DFT results

[TASK] O vacancy near the interface of orthorhombic Hf0.5Zr0.5O2(100) on amorphous SiO2, at a depth of 0.3 Å in orthorhombic Hf0.5Zr0.5O2, measured from interface 2 (remark: one site in one model; a metastable level in HSE06; the defect moves or rebonds away from this site; the same calculation in HSE06 missed its lab check): transition level above valence band of orthorhombic Hf0.5Zr0.5O2 (+2/+1) = 4.17 eV, transition level above valence band of orthorhombic Hf0.5Zr0.5O2 (+1/0) = 2.70 eV